Formula	Symmetry	Case	Theory	Result
Sr2Cu2HfS5	C2/m	at 300 K	r²SCAN	lattice thermal conductivity (a) 1.2 W/(m K); lattice thermal conductivity (b) 2.9 W/(m K); lattice thermal conductivity (c) 1.1 W/(m K)
orthorhombic AgMgPt2O6	Cmmm, #65	T = 300 K	r²SCAN	lattice thermal conductivity 18 W/(m K); isotopically pure lattice thermal conductivity 18 W/(m K); lattice thermal conductivity in 100 nm grains 10 W/(m K); lattice thermal diffusivity 6.7 mm²/s; isochoric heat capacity 2.69 MJ/(m³ K); heat capacity weighted anharmonic linewidth percent of frequency 1.9
CuIn5S8	C2	at 600 K	r²SCAN	lattice thermal conductivity 2.1 W/(m K); isotopically pure lattice thermal conductivity 2.2 W/(m K); lattice thermal conductivity in 100 nm grains 1.4 W/(m K); lattice thermal diffusivity 1.3 mm²/s; isochoric heat capacity 1.63 MJ/(m³ K); heat capacity weighted anharmonic linewidth percent of frequency 4.0
orthorhombic CuZnPdO4	Imma, #74	T = 600 K	r²SCAN	lattice thermal conductivity 11 W/(m K); isotopically pure lattice thermal conductivity 11 W/(m K); lattice thermal conductivity in 100 nm grains 6.6 W/(m K); lattice thermal diffusivity 3.2 mm²/s; isochoric heat capacity 3.53 MJ/(m³ K); heat capacity weighted anharmonic linewidth percent of frequency 2.1
hexagonal Tb3CuSiS7	P6_3, #173	T = 300 K	r²SCAN	lattice thermal conductivity 2.2 W/(m K); isotopically pure lattice thermal conductivity 2.3 W/(m K); lattice thermal conductivity in 100 nm grains 1.5 W/(m K); lattice thermal diffusivity 1.2 mm²/s; isochoric heat capacity 1.83 MJ/(m³ K); heat capacity weighted anharmonic linewidth percent of frequency 1.6
stannite Cu2HgSnSe4	I-42m, #121	T = 300 K	r²SCAN	lattice thermal conductivity 1.8 W/(m K); isotopically pure lattice thermal conductivity 1.8 W/(m K); lattice thermal conductivity in 100 nm grains 1.0 W/(m K); lattice thermal diffusivity 1.1 mm²/s; isochoric heat capacity 1.62 MJ/(m³ K); heat capacity weighted anharmonic linewidth percent of frequency 5.4
CaLaFeTiO6	Pc	at 600 K	r2SCAN+U	lattice thermal conductivity (a) 2.4 W/(m K); lattice thermal conductivity (b) 2.1 W/(m K); lattice thermal conductivity (c) 2.3 W/(m K)
Tl2CdSnTe4	I-42m	at 300 K	r2SCAN+rVV10	lattice thermal conductivity (a) 0.26 W/(m K); lattice thermal conductivity (b) 0.26 W/(m K); lattice thermal conductivity (c) 0.63 W/(m K)